| Formula | Case | Method | Remark | Result |
|---|---|---|---|---|
| the gas-phase reaction Zn(CH2SiMe3)Cl → ZnCl + CH2SiMe3 | - | a collision-limit estimate on CCSD(T)//PBE0-D3(BJ) | not checked against measurements | log10 of an upper bound on the high-pressure rate constant in s⁻¹ (200 °C) -17.7; log10 of an upper bound on the high-pressure rate constant in s⁻¹ (300 °C) -11.3; log10 of an upper bound on the high-pressure rate constant in s⁻¹ (400 °C) -6.7 |
| wurtzite-type Al₀.₇₅Sc₀.₂₅N doped with magnesium on 2.08% of the cation sites and oxygen on 2.08% of the anion sites | fully relaxed, single Al₃₅Sc₁₂MgN₄₇O SQS | r2SCAN | - | longitudinal sound speed along c at open circuit 9.33 km/s |
| bare Ir(111) | Si atom (bonded to 2 F, and to 2 Ir of the surface) of intact adsorbed SiF2, coverage 0.98 per nm² | r2SCAN ΔSCF on r2SCAN+rVV10 geometries | not checked against measurements | core-level Si 2p3/2 binding-energy shift (relative to Si bonded to 2 F in gaseous SiF2, after adding the adsorbate-free surface's work function) -4.04 eV; initial-state part of the Si 2p3/2 shift (relative to Si bonded to 2 F in gaseous SiF2, after adding the adsorbate-free surface's work function) 0.23 eV; final-state (screening) part of the Si 2p3/2 shift (relative to Si bonded to 2 F in gaseous SiF2, after adding the adsorbate-free surface's work function) -4.27 eV |
| gas-phase ion-pair dissociation e⁻ + ZrOCl → ZrCl⁺ + O⁻ + e⁻ | - | PBE0-D3(BJ)//ωB97X-D3(BJ) | not checked against measurements | thermochemical threshold energy at 0 K 12.89 eV |
| gaseous Sn(NHMe) | name: (methylamido)tin | ωB97M-V//ωB97X-D3(BJ) | not checked against measurements | adiabatic ionization energy 6.45 eV |
| gas-phase ion-pair formation e⁻ + MeNO2 → CH2NO2⁺ (rearranged) + H⁻ + e⁻ | parent molecule: nitromethane | CCSD(T)//ωB97X-D3(BJ) | not checked against measurements | thermochemical threshold energy at 0 K 12.77 eV |
| initially bare monoclinic HfO2(-111), after adsorbing 1.5 HBr per nm² | reaction HBr(g) → HBr(surface, split or whole), 1.31 nm² cell | r2SCAN+rVV10 | not checked against measurements | mean reaction energy (from zero up to this coverage) -2.28 eV; mean reaction energy (from 0.8 per nm² up to this coverage) -2.26 eV |
| Pca2₁ ZrO₂ with an uncompensated oxygen-vacancy concentration of 1.56% of the O sublattice | (111)-oriented film, +2% biaxial strain, Zr₃₂O₆₃ supercell | r2SCAN | not checked against measurements | lattice constant a 5.330 Å; lattice constant b 5.116 Å; lattice constant c 5.122 Å |
| amorphous InGaZnO4 of low density (4.75 g/cm³) | O atom (bonded to 2 In and 1 Zn; 2.62 Å from the defect) at interstitial H (charge +1; as a hydroxyl; nearest metals In at 2.6 Å, In at 2.6 Å, Ga at 2.8 Å, Zn at 3.4 Å and In at 3.5 Å) | LAK on r2SCAN geometries | such values missed their lab check; a learned potential made the glass | quadrupole coupling C_Q of ¹⁷O 2.95 MHz |
| clean W(110) surface | reaction BuCN → C5H8N* + H* (by C-H scission; BuCN = pentanenitrile), simulation cell cross-section 1.13 nm² | r2SCAN+rVV10 | - | Bader charge of the reacting W atom at the transition state 0.29 e; Bader charge of the reacting C atom at the transition state -0.20 e; Bader charge of the reacting H atom at the transition state -0.22 e |
| 4H-SiC(0001), with one H on each top Si atom | reaction Si-H* + MoOCl4 → Si-Cl* + MoHOCl3, 0.98 nm² cell | HSE06-D3(BJ)//r2SCAN+rVV10 | r2SCAN+rVV10 missed its lab check on barriers; an electron probably moves on adsorption; on the hexagonally stacked one of this polytype's two terraces | activation barrier (from the adsorbed state) 1.80 eV |
| antipolar orthorhombic (Pbca) ZrO2 with Y on 6.25% of the cation sites and compensating vacancies on 1.56% of the O sites, with the dopants filling adjacent cation planes in turn, normal to the polar phase's b axis | Zr₃₀Y₂O₆₃ supercell, zero stress | PBEsol | - | shortest edge of the pseudocubic cell 5.039 Å; middle edge of the pseudocubic cell 5.098 Å; longest edge of the pseudocubic cell 5.259 Å |
| gas-phase reaction MoCl5(thf) → MoCl5 + THF | thf: tetrahydrofuran | a collision-limit estimate on ωB97M(2)//PBE0-D3(BJ) | not checked against measurements | log10 of an upper bound on the high-pressure rate constant in s⁻¹ (200 °C) 8.9; log10 of an upper bound on the high-pressure rate constant in s⁻¹ (300 °C) 10.6; log10 of an upper bound on the high-pressure rate constant in s⁻¹ (400 °C) 11.8 |
| M-phase (P21/c) ZrO₂ (100) film with 6 layers of metal ions and vacuum on both sides | 4 H₂O adsorbed on each surface per 28 Å² cell | r2SCAN+rVV10 | not checked against measurements; some molecules are loosely bound and turn easily; sensitive to the arrangement of H | mean cation Bader charge in cation layer 1 (counted from the face with the higher vacuum level) 2.69 e; mean cation Bader charge in cation layer 2 (counted from the face with the higher vacuum level) 2.68 e; mean cation Bader charge in cation layer 3 (counted from the face with the higher vacuum level) 2.67 e; mean cation Bader charge in cation layer 4 (counted from the face with the higher vacuum level) 2.67 e; mean cation Bader charge in cation layer 5 (counted from the face with the higher vacuum level) 2.68 e; mean cation Bader charge in cation layer 6 (counted from the face with the higher vacuum level) 2.69 e |
| crystalline InGaZnO₄ (R3m) containing 7.7×10²⁰ cm⁻³ of substitutional Lu on 6.25% of the Zn positions | layered Ga/Zn ordering, periodically repeated neutral impurities, r2SCAN lattice of the pure host crystal, spin-orbit coupling not included | r2SCAN | the same calculation in HSE06 missed its lab check | rise of the absorption edge (undoped host with as many electrons in rigid bands) 1.005 eV; optical effective mass (undoped host with as many electrons in rigid bands) 0.391 m_e; unscreened plasma energy (undoped host with as many electrons in rigid bands) 1.64 eV |
| added sodium atom in amorphous SiO₂ of low density | charge q = 0, average of all cells | r2SCAN | the glass is a bond-switching model; charge or spin leaves the guest in some cells | Bader charge of Na (at the start of migration) 0.72 e; net spin moment (at the start of migration) 1 μB; distance from Na to its nearest atom (at the start of migration) 2.45 Å; strain energy of the glass (at the start of migration) 1.35 eV |